Simulation summary

| Crystal | Symmetry | System | Theory | Strain averaged over the two transverse directions [%] |
|---|---|---|---|---|
| rhombohedral ordered GeTe0.25Se0.75 | R3m | +3.6% uniaxial strain along [0001] | GGA-PBEsol | -0.697 |
| rhombohedral PbCdSeTe | R3m | -1.5% uniaxial strain along [11-20] | r²SCAN | 0.520 |
| trigonal ordered Sn0.375Ge0.625 | P3m1 | +0.75% uniaxial strain along [11-20] | GGA-PBEsol | -0.220 |
| tetragonal ordered Mg0.5Zn0.5O | P4/mmm | +3% uniaxial strain along [110] | GGA-PBEsol | -0.847 |
| tetragonal MnFePt2 | I-4m2 | -0.5% uniaxial strain along [001] | GGA-PBE | 0.159 |
| tetragonal CeCdCuO4 | I4mm | +1% uniaxial strain along [110] | r²SCAN | -0.268 |
| tetragonal Ba2VNbO6 | P4/mmm | +1.5% uniaxial strain along [001] | GGA-PBEsol | -0.315 |
| NaInSe2 | R-3m | -1.2% uniaxial strain along [1-100] | GGA-PBEsol | 0.333 |
| MoCoSi | P-62m | -1.5% uniaxial strain along [11-20] | GGA-PBE | 0.491 |
| rhombohedral PbRe2O6 | R-3m | -2.4% uniaxial strain along [0001] | GGA-PBE | -0.100 |
| hexagonal TaMoPt2Se8 | P-6m2 | +0.8% uniaxial strain along [1-100] | r2SCAN+rVV10 | -0.200 |
| matlockite-type BaFCl | P4/nmm | +0.5% uniaxial strain along [110] | GGA-PBE | -0.154 |
| CdI2-type SnSe2 | - | +3% uniaxial strain along [1-100] | PBE+D3(BJ) | -1.039 |
| ScInN2 | P-6m2 | +1.2% uniaxial strain along [0001] | GGA-PBEsol | -0.315 |
| D023 HfAl3 | I4/mmm | +1% uniaxial strain along [001] | GGA-PBEsol | -0.183 |
| hexagonal YNbN2S | P-6m2 | +0.5% uniaxial strain along [0001] | GGA-PBEsol | -0.126 |
| rhombohedral LaLuCO | R3m | -1.5% uniaxial strain along [0001] | GGA-PBEsol | 0.440 |
| trigonal Te | P3221 | +1.6% uniaxial strain along [11-20] | GGA-PBEsol | -0.429 |
| trigonal ordered W0.5Mo0.5Al5 | P312 | +1.5% uniaxial strain along [1-100] | r²SCAN | -0.274 |
| Zr3Si3N8 | R3 | +1.6% uniaxial strain along [0001] | GGA-PBE | -0.467 |
| MgHgSe2 | P3m1 | -1.5% uniaxial strain along [1-100] | GGA-PBEsol | 0.552 |
| hexagonal KSrCO3F | P-6m2 | +4.5% uniaxial strain along [0001] | GGA-PBEsol | -0.599 |
| tetragonal Na2CaOF2 | P4/mmm | +1% uniaxial strain along [001] | GGA-PBE | -0.263 |
| SnSi7 | P3m1 | +2.4% uniaxial strain along [0001] | r²SCAN | -0.327 |